{"compound": "P2₁/c La₂Si₂O₇(001)/R-3m CdCN₂(01-12) heterojunction", "method": "r2SCAN+rVV10 with HSE06 band edges", "valence band offset ΔEv (positive if lower in the substrate) [eV]": -1.20, "conduction band offset ΔEc (positive if lower in the substrate) [eV]": 2.15}
{"compound": "Fm-3m NaCl(110)/Pnma Sb₂Se₃(101) heterojunction, coincidence cell 3", "method": "r2SCAN+rVV10 with HSE06 band edges", "valence band offset ΔEv (positive if lower in the substrate) [eV]": -1.89, "conduction band offset ΔEc (positive if lower in the substrate) [eV]": 3.46}
{"compound": "F-43m ZnS(110)/Cmcm Ta₃N₅(001) heterojunction, coincidence cell 2", "method": "r2SCAN+rVV10 with HSE06 band edges", "valence band offset ΔEv (positive if lower in the substrate) [eV]": -0.381, "conduction band offset ΔEc (positive if lower in the substrate) [eV]": 0.788}
{"compound": "P-4m2 HgCdTe₂(100) [zincblende (110)]/F-43m BAs(110) heterojunction, coincidence cell 2", "method": "r2SCAN+rVV10 with HSE06 band edges", "valence band offset ΔEv (positive if lower in the substrate) [eV]": -0.470, "conduction band offset ΔEc (positive if lower in the substrate) [eV]": -1.79}
{"compound": "I-4 ZnGa2S4(100) on P-31m BaSb2O6(10-12)", "method": "r2SCAN+rVV10 with HSE06 band edges", "valence band offset ΔEv (positive if lower in the substrate) [eV]": 0.816, "conduction band offset ΔEc (positive if lower in the substrate) [eV]": -0.476}
{"compound": "Pmc2₁ ScAlN₂(010) [wurtzite (10-10)]/Pnma SrZrO₃(001) heterojunction", "method": "r2SCAN+rVV10 with HSE06 band edges", "valence band offset ΔEv (positive if lower in the substrate) [eV]": 2.19, "conduction band offset ΔEc (positive if lower in the substrate) [eV]": 1.10}
{"compound": "Pm-3m SrZrO₃(100)/Fm-3m MgO(100) heterojunction", "method": "r2SCAN+rVV10 with HSE06 band edges", "valence band offset ΔEv (positive if lower in the substrate) [eV]": 0.0365, "conduction band offset ΔEc (positive if lower in the substrate) [eV]": -1.81}
{"compound": "R-3m CdCN₂(11-20)/Pnma GeSe(100) heterojunction", "method": "r2SCAN+rVV10 with HSE06 band edges", "valence band offset ΔEv (positive if lower in the substrate) [eV]": -0.518, "conduction band offset ΔEc (positive if lower in the substrate) [eV]": 1.75}
{"compound": "P4/mmm K₂PtCl₄(001)/I-42d CuInSe₂(110) heterojunction, coincidence cell 2", "method": "r2SCAN+rVV10 with HSE06 band edges", "valence band offset ΔEv (positive if lower in the substrate) [eV]": -0.947, "conduction band offset ΔEc (positive if lower in the substrate) [eV]": 1.38}
{"compound": "Fm-3m CeO2(110) on P2/c InTaO4(110)", "method": "r2SCAN+rVV10 with HSE06 band edges", "valence band offset ΔEv (positive if lower in the substrate) [eV]": 0.234, "conduction band offset ΔEc (positive if lower in the substrate) [eV]": -1.65}
{"compound": "Fm-3m RbCl(110)/F-43m BeSe(110) heterojunction, coincidence cell 2", "method": "r2SCAN+rVV10 with HSE06 band edges", "valence band offset ΔEv (positive if lower in the substrate) [eV]": -0.979, "conduction band offset ΔEc (positive if lower in the substrate) [eV]": 1.98}
{"compound": "R-3c GaF₃(01-12)/R-3c Ga₂O₃(01-12) heterojunction", "method": "r2SCAN+rVV10 with HSE06 band edges", "valence band offset ΔEv (positive if lower in the substrate) [eV]": -2.10, "conduction band offset ΔEc (positive if lower in the substrate) [eV]": 1.03}
{"compound": "Fm-3m Li₂Se(110)/F-43m ScNiSb(110) heterojunction", "method": "r2SCAN+rVV10 with HSE06 band edges", "valence band offset ΔEv (positive if lower in the substrate) [eV]": -3.21, "conduction band offset ΔEc (positive if lower in the substrate) [eV]": 0.110}
{"compound": "P6₃/mmc BaNiO₃(10-10)/P4₂/mnm TiO₂(101) heterojunction", "method": "r2SCAN+rVV10 with HSE06 band edges", "valence band offset ΔEv (positive if lower in the substrate) [eV]": 0.0962, "conduction band offset ΔEc (positive if lower in the substrate) [eV]": -0.0815}
{"compound": "P6₃mc PbI₂(0001) [4H polytype]/I4/mmm Nd₂O₂Te(103) heterojunction", "method": "r2SCAN+rVV10 with HSE06 band edges", "remark": "4f levels left out", "valence band offset ΔEv (positive if lower in the substrate) [eV]": -2.17, "conduction band offset ΔEc (positive if lower in the substrate) [eV]": -2.14}
{"compound": "Pnma Ca₂GeO₄(101)/Fm-3m Rb₂SnCl₆(111) heterojunction, coincidence cell 2", "method": "r2SCAN+rVV10 with HSE06 band edges", "valence band offset ΔEv (positive if lower in the substrate) [eV]": 1.81, "conduction band offset ΔEc (positive if lower in the substrate) [eV]": 3.49}